Simulation summary

[rev-vdW-DF2] CF(ads) on clean Ru(0001), molecularly adsorbed at 0.99 per nm² (remark: the same calculation in r2SCAN+rVV10 missed its lab check): adsorption energy (negative if bound) = -5.42 eV
[CCSD(T)-corrected RPA+rSE//r2SCAN+rVV10] SiMe3(NMe2) adsorbed on α-quartz SiO2(0001) with 9.7 geminal silanols per nm², molecularly adsorbed at 0.70 per nm² (remark: not checked against measurements): adsorption energy (negative if bound) = -0.66 eV
[ωB97M-V//r2SCAN+rVV10] SiH4 adsorbed on F-terminated Si(100)-(2×1) with one F per dimer atom, molecularly adsorbed at 0.85 per nm² (remark: not checked against measurements): adsorption energy (negative if bound) = -0.28 eV
[RPA@PBEsol//r2SCAN+rVV10] atomic O adsorbed on fluorinated monoclinic HfO2(-111), with 18.3 F per nm², surface coverage 0.76 /nm² (remark: not checked against measurements; the surface is metastable, as it has a lower form; a bond of the surface opens): adsorption energy (negative if bound) = -1.30 eV
[ωB97M-V//r2SCAN+rVV10] hexafluoroacetylacetone (enol) adsorbed on Ge(100)-(2×1), with one H on each dimer atom, molecularly adsorbed at 0.78 per nm² (remark: not checked against measurements): adsorption energy (negative if bound) = -0.50 eV
[HSE06-D3//r2SCAN+rVV10] BuSH adsorbed on a free monolayer of MoS2, molecularly adsorbed at 0.72 per nm² (remark: not checked against measurements): adsorption energy (negative if bound) = -0.68 eV
[RPA@PBEsol//r2SCAN+rVV10] pyridine adsorbed on hydroxylated anatase TiO2(001), with 4.7 terminal OH per nm², coverage 0.78 per nm², intact (remark: not checked against measurements; the real surface's reconstruction is left out): adsorption energy (negative if bound) = -0.95 eV
[optB88-vdW//rev-vdW-DF2] CH3CH2CH3/C54-TiSi2(131) (Si/Ti-terminated, axis convention a < b < c) (remark: the same calculation in rev-vdW-DF2 missed its lab check): adsorption energy E_ads (negative = bound) = -0.73 eV, ΔE_f [CH4(g)/H2(g) reference] = 0.61 eV
[r2SCAN+rVV10] O2 adsorbed on bare NiSi(010), in the setting Pnma, whose b is the shortest axis, coverage 0.89 per nm², intact (remark: not checked against measurements; the thin slab distorts; the surface is metastable, as it has a lower form; at best metastable, as a reacted form is lower in r2SCAN+rVV10): adsorption energy (negative if bound) = -3.37 eV
[HSE06-D3//r2SCAN+rVV10] SiCl4 adsorbed on hydroxylated wurtzite ZnO(10-10), with 3.0 terminal OH, 3.0 bridging OH and 3.0 H2O per nm², coverage 0.75 per nm², intact (remark: not checked against measurements; partly dissociated, with a bond stretched by over 18%; at best metastable, as a reacted form is lower in r2SCAN+rVV10; a bond of the surface opens): adsorption energy (negative if bound) = -0.86 eV
[rev-vdW-DF2//r2SCAN+rVV10] Ti(OiPr)4 adsorbed on amorphous Si3N4 with 4.3 NH2 and 4.3 NH per nm², molecularly adsorbed at 0.43 per nm² (remark: not checked against measurements; partly dissociated, with a bond stretched by over 18%; one small patch, and a learned potential made the glass; the surface is metastable, as it has a lower form; a bond of the surface opens): adsorption energy (negative if bound) = -1.41 eV
[ωB97M-V//r2SCAN+rVV10] BiCl3 adsorbed on the hydroxylated α-Al2O3 (0001) surface (15.3 bridging OH nm⁻²), molecularly adsorbed at 0.73 per nm² (remark: not checked against measurements): adsorption energy (negative if bound) = -1.87 eV